Computed values

Calculations on Y6Ni2Sb in No. 71 with r2SCAN meta-GGA yield a width of hyperbolic range of 0.00 eV and a mean interband ε2 from 800 to 2500 nm of 36.
Calculations on Mn2Si in No. 194 with r2SCAN meta-GGA yield a width of hyperbolic range of 0.00 eV and a mean interband ε2 from 800 to 2500 nm of 28.